Calculated properties

Q: What does WC give for CdSc2Zr (P4/mmm, No. 123) ((001) biaxial strain, ε = +1.5%)?
A: The density of states within about 0.2 eV of the Fermi level is 1.046 states/eV per atom and the mean Fermi velocity is 2.339 10⁵ m/s.

Q: What does LAK give for Ta2W3 (R-3m, No. 166) (uniaxially strained by -4.5% along [0001], zero transverse strain)?
A: The density of states within about 0.2 eV of the Fermi level is 0.483 states/eV per atom.

Q: What does TASK give for CaMgFeGa2 (P4/mmm) (remark: not the ground state; doubtful)?
A: The density of states within about 0.2 eV of the Fermi level is 0.216 states/eV per atom.

Task: estimate the optPBE-vdW result for Lu2ZnSi2 (Immm, No. 71).
Answer: density of states within about 0.2 eV of the Fermi level 0.603 states/eV per atom

Q: What does DFT-PBEsol give for Ti2Fe2RhCuAl2 (P-4m2, No. 115) (remark: doubtful)?
A: The density of states within about 0.2 eV of the Fermi level is 0.409 states/eV per atom.

Task: estimate the r2SCAN+rVV10 result for Sn3S2Se2Te2 (P3m1, No. 156) (lattice fixed to that of Pt3S2Se2Te2).
Answer: density of states within about 0.2 eV of the Fermi level 0.235 states/eV per atom

Task: estimate the TM result for Ti6Y2N (P-3m1, No. 164) (remark: doubtful: the average over energy may be far from the value at the Fermi level itself, and can even change the other way).
Answer: density of states within about 0.2 eV of the Fermi level 1.128 states/eV per atom

Task: estimate the DFT-r2SCAN result for Ti3Ag2Al (P4/mmm, No. 123).
Answer: density of states within about 0.2 eV of the Fermi level 1.088 states/eV per atom, shear modulus (Hill average) 45.71 GPa, Young's modulus (Hill average) 121.8 GPa, elastic constant C11 152.6 GPa, elastic constant C12 111.0 GPa and elastic constant C13 98.03 GPa

Q: What does WC give for YNiAu4 (F-43m, No. 216)?
A: The density of states within about 0.2 eV of the Fermi level is 0.675 states/eV per atom.

Task: estimate the DFT-r2SCAN result for Ti2V2CN3 (Cmmm, No. 65).
Answer: density of states within about 0.2 eV of the Fermi level 0.505 states/eV per atom

Task: estimate the SCAN result for Mn2CoInN (P4/mmm, No. 123).
Answer: density of states within about 0.2 eV of the Fermi level 0.493 states/eV per atom, spin polarisation near the Fermi level -44.76 % and largest spin moment on one atom 3.363 μB

Task: estimate the MS2 result for Pb2BiTaO6 (P4/mmm, No. 123) (pressure: 4 GPa).
Answer: density of states within about 0.2 eV of the Fermi level 0.198 states/eV per atom